Computed values

compound	system	method	remark	out-of-plane IR intensity per cell [km/mol]
Si(001)-2×1 with adsorbed H on all spectator sites	band of the scissor of SiH2 bonded to Cl and Ge (one mode per cell) at the reacting site after the step SiH2Cl2(g) → SiH2Cl* + Cl* (at the two atoms of one dimer (bare Si and bare Ge)), simulation cell of 2.4 nm²	rev-vdW-DF2	not checked against measurements; the product may have lower forms	1.3
amorphous SiO2 with 4.1 OH/nm²	band of the O-H stretch of weakly hydrogen-bonded OH bonded to Si (the lower in wavenumber of 2 such; one mode per cell) at the reacting site before the step O-H* + O-MoCl4* → (O)2MoCl3* + HCl (earlier: MoCl5 binds at O-H and loses Cl as HCl), simulation cell of 1.5 nm²	r2SCAN+rVV10	not checked against measurements; one small patch, and a learned potential made the glass	120
amorphous Al2O3 with 7.2 OH/nm²	band of the Al-O stretch of OH bonded to Al (mixed with the bend of OH bonded to Al; the 3rd highest in wavenumber of 3 such; one mode per cell), simulation cell of 1.1 nm²	rev-vdW-DF2	not checked against measurements; one small patch, and a learned potential made the glass; less sure, as it couples to atoms that were held	61
Ge(100)-(2×1), with one H on each dimer atom	band of the Ge-Cl stretch of Cl bonded to Ge (one mode per cell) at the reacting site after the step Ge-H* + HfCl4 → Ge-Cl* + HfHCl3, 1.3 nm² cell	PBEsol	not checked against measurements; the product may have lower forms	16